Calculated properties

When Zn2Cd2OTe3 in C2 is calculated with DFT (PBEsol) (remark: without LO-TO splitting), the highest zone-center phonon frequency is 445 cm⁻¹.

We ran PET-OMAD-S (machine-learned potential) on Ba2Rh in P-3m1, No. 164 (lattice parameters set to Ba2Au values) (remark: without LO-TO splitting) and found that its highest zone-center phonon frequency is 87 cm⁻¹.